First-principles data

## hexagonal ScRhB in P$\bar{6}$2m
r2SCAN results
mean atomic volume: 12.9 Å³ per atom